Computed values

Compound & System & Method & Remark & Result \\
\hline
breaking of the Ga-As bond in a cluster model of GaAs, Ga(OH)2(H2O)-AsH2, on reaction with H3PO4 in the aqueous phase & 4 additional explicit water molecules, 1 M etchant, pathway in which the metal first binds the incoming group & ωB97M-V/C-PCM//B3LYP-D4 & this method missed its lab check; includes the metal's uptake of water; the metal may hold too few waters & TS3 free energy vs. free reactants (Ga-As bond rupture, 25 °C) -3.6 kJ/mol \\
the aqueous cleavage of the Si-As bond of SiF3-AsH2 (a cluster model of arsenic-doped silicon) by OH⁻ & 3 further explicit waters, etchant at 1 mol/L, associative path & DLPNO-CCSD(T)/CBS//B3LYP-D4 plus ωB97M-V/SMD solvation & this method missed its lab check; in ωB97M-V/SMD it lies below a neighboring minimum, so is no barrier from that side & TS3 free energy referenced to the free reactants (H transfer, 25 °C) -30.2 kJ/mol; G_rel of the 4th TS (H transfer, 25 °C, zero at separated reactants) -20.7 kJ/mol \\
acid hydrolysis of the Ge-Ge bond of Ge(OH)3-GeH3 with H3O⁺ in aqueous solution (germanium cluster model) & 3 extra explicit H2O, [etchant] = 1 M, associative pathway & PBE0-D3(BJ)/SMD//B3LYP-D4 & this method missed its lab check; in ωB97M-V/SMD it lies below a neighboring minimum, so is no barrier from that side; probably too high, as the hydronium must stay beside the bond & ΔG‡ of TS3 (step with 2 H transfers) with respect to the separated reactants at 25 °C 177.4 kJ/mol \\
the aqueous cleavage of the Si-N bond of Si(CH3)(OH)2-NHSiH3 (a cluster model of SiCN) by water (helped by NH3) & 3 further explicit waters, etchant at 1 mol/L, associative path & LC-ωPBE-D3(BJ)/SMD//B3LYP-D4 & this method missed its lab check; in ωB97M-V/SMD it lies below a neighboring minimum, so is no barrier from that side & TS3 free energy vs. free reactants (Si-N bond rupture, 25 °C) 43.4 kJ/mol \\
attack by H2PO4⁻(aq) on the SiON model cluster Si(NH2)3-OSiH3 with rupture of the Si–O bond & 3 extra explicit H2O, [etchant] = 1 M, associative pathway & LC-ωPBE-D3(BJ)/SMD//B3LYP-D4 & this method missed its lab check; in ωB97M-V/SMD it lies below a neighboring minimum, so is no barrier from that side & TS3 free energy referenced to the free reactants (H transfer, 25 °C) -12.5 kJ/mol \\
Ge(OH)2F-OSiH3 + OH⁻ reaction (aqueous, Ge-O cleavage, SiGe oxide cluster model) & 3 extra explicit H2O, [etchant] = 1 M, associative pathway & PBE0-D3(BJ)/SMD//B3LYP-D4 & this method missed its lab check; in ωB97M-V/SMD it lies below a neighboring minimum, so is no barrier from that side & ΔG‡ of TS3 (step with 2 H transfers) with respect to the separated reactants at 25 °C -1.7 kJ/mol \\